compound	space group	case	method	remark	result
sulvanite-type Cu3TaSe4	P-43m	(311)-oriented surface	r2SCAN meta-GGA	may be polar	surface energy per unit area 0.6 J/m^2
Bi7AlGe8Te20	P3m1	-	HSE06 hybrid DFT	-	calculated E_gap 1.0 eV